* BaIr2O6 (P-31m): r2SCAN calculated energy band gap 0.00 eV
* Zr2Fe (I4/mcm), (101) facet, outermost layer Zr, subsurface Fe: r2SCAN surface formation energy 1.78 J/m2
* Tm2Cu2In (P4/mbm), (100) facet, outermost layer Tm, subsurface Cu: r2SCAN work function 3.28 eV
* BaCaCr2O8 (P-3m1), (0001) facet, outermost layer a half-occupied layer of Ba, subsurface O: r2SCAN energy of the lowest unoccupied surface state below the CBM 0.25 eV, tensile surface stress τ averaged over in-plane directions -0.2 N/m
* FeSi1−xRhx (x = 0.5) (Pm-3m), disordered solid solution: r2SCAN (remark: The cell didn't keep the structure that is given, since its atoms moved up to 1.6 Å from their sites and it was strained by 10%, so its values are those of a distorted form) volume 12.7 Å^3/atom
* Zn3P2S8 (P-4n2), Cu on Zn's site, site 2a at 0 0 0: r2SCAN with HSE06 band edges (remark: further charges may be stable) zero-phonon line (ZPL) for electron capture at q = 0 2.56 eV, lattice relaxation energy for electron capture by the 0 charge state 0.24 eV, average vibrational quantum for electron capture by a centre of charge 0 42 meV, Huang–Rhys factor (lower bound) for electron capture in the 0 charge state 5.6, classical barrier for nonradiative electron capture in the 0 charge state 5.67 eV, luminescence peak if a centre of charge 0 captures an electron radiatively 2.32 eV
* ZnS2 (Pa-3), (110) surface, ending in S over Zn2S2, from the bulk band edges: HSE06 valence band maximum below the vacuum level 5.88 eV
* C10H18Cu2N4O10 (P-1), (100) facet, outermost layer H (out of CuH2C), subsurface H (out of HO2), N (out of NH), H (out of NH), 2 O (out of HO2), CuHC (out of CuH2C) and H, from the bulk band edges: r2SCAN+rVV10 valence band maximum below the vacuum level 5.23 eV
* Ca2SbF (Cmce), (010) facet, outermost layer F, subsurface Ca, from the bulk band edges: HSE06 valence band maximum below the vacuum level 3.14 eV
* Sc5Rh4Si10 (P4/mbm), (100) surface, ending in Sc over Si: r2SCAN work function 3.73 eV
* chalcopyrite MgSnAs2: r2SCAN+rVV10 volume 27.4 Å^3/atom
* antiperovskite Co3ZnC, (110) facet, outermost layer a half-occupied layer of Co, subsurface CoZnC: r2SCAN sphere-integrated magnetic moment of the topmost cobalt atoms 1.57 μ_B
* bixbyite In2O3 (Ia-3), Al on In's site next to C on O's site: HSE06 (remark: Al_In–C_O(+6) may not be converged; shallow levels aren't counted) highest stable q 6 e
* BiMnSnO6 (P42nm), (210) facet, outermost layer 4 O, subsurface O, BiMnSnO (out of BiMnSnO2) and 3 O, from the bulk band edges: HSE06 conduction band minimum below the vacuum level 6.24 eV
* HfxNp1−xN (x = 0.733) (Fm-3m), disordered solid solution: r2SCAN E_f -1.80 eV/atom
* Ti3NbAl2C2 (P3m1), (0001) facet, outermost layer Al, subsurface Ti, C, Ti, Al and Nb: r2SCAN work function 4.25 eV